Simulation summary

We ran PBEsol's bands and phonons, by Fröhlich's formula on rock-salt BaO [Fm-3m] and found that its Fröhlich coupling constant α of the more strongly coupled carrier is 4.6.
When vacancy-ordered double perovskite Cs₂TeCl₆ is calculated with PBEsol's bands and phonons, by Fröhlich's formula, the Fröhlich coupling constant α of the more strongly coupled carrier is 7.6.